First-principles data

Crystal; Space group; Functional; E(VB) − E(VB−1) [eV]
Ge2Se3S; Cm, no. 8; r2SCAN+rVV10; 0.19
C12H15Cl2NO4; P-1, no. 2; r2SCAN+rVV10; 0.02
Sr2SnSe4; P2_1/m, no. 11; r2SCAN+rVV10; 0.26
NaZnSbS3; P2_1/m, no. 11; r2SCAN+rVV10; 0.04
BaW2O4(PO4)2; P2_1/c, no. 14; r2SCAN meta-GGA; 0.00
SrSiF6; R-3; r2SCAN meta-GGA; 0.00
C6H8KN5O2; C2/c, no. 15; r2SCAN+rVV10; 0.00
Os2As3P; Pm; r2SCAN meta-GGA; 0.18
Tl2Ni3PtSe6; P-3m1, no. 164; r2SCAN meta-GGA; 0.41
LiSbSiO5; C2/c, no. 15; r2SCAN meta-GGA; 0.27
Tl2ZnBr3Cl; P2_1/m, no. 11; r2SCAN+rVV10; 0.15
HgAu2O4; I4_1/a, no. 88; r2SCAN meta-GGA; 0.35
Sr3TeS2; P-3m1, no. 164; r2SCAN+rVV10; 0.00
MgCl2·12H2O; P2_1/c, no. 14; r2SCAN+rVV10; 0.00
Al(SO4)F; C2/c; r2SCAN meta-GGA; 0.15
FrSiH3; Pnma; r2SCAN meta-GGA; 0.22
RbScSnCl6; P312; r2SCAN+rVV10; 1.44
Ba2MgIn2P4; C2/m, no. 12; r2SCAN+rVV10; 1.12
CsKCaBr4; I4mm, no. 107; r2SCAN+rVV10; 0.00
C4H4ClN3; Cmce, no. 64; r2SCAN+rVV10; 0.00
Ba2CaSeO6; Fm-3m, no. 225; r2SCAN meta-GGA; 0.00
K2SrNb6Cl18; R-3, no. 148; r2SCAN meta-GGA; 0.90
Cs4B9Se9; P-1, no. 2; r2SCAN+rVV10; 0.09
K3TcO2(CN)4; P-1, no. 2; r2SCAN meta-GGA; 0.81